Computed values

TiTc2Ga in Fm-3m, No. 225 by PBEsol -> volume 14 Å³ per atom
CuBe3GaO5 in P3m1, No. 156 by r2SCAN -> volume 8 Å³ per atom
NiIr7Si8 in Pm by r²SCAN, harmonic -> r2SCAN frequency of the lowest optical mode at Γ (negative values denote imaginary frequencies) 59 1/cm, highest Γ-point phonon frequency without LO-TO splitting (r2SCAN) 450 1/cm, softest cell-doubling zone-boundary phonon in r2SCAN (imaginary frequencies given as negative) 9 1/cm, wavenumber of the largest imaginary mode at the r²SCAN level (written as negative, 0 if absent) -30 1/cm, maximum phonon frequency (r2SCAN) 457 1/cm
VO(AsO4) in Cc, No. 9 by r²SCAN+U -> four-phonon contribution to the total scattering rate of heat-carrying phonons at 300 K (BTE, r2SCAN+U) 17.7 %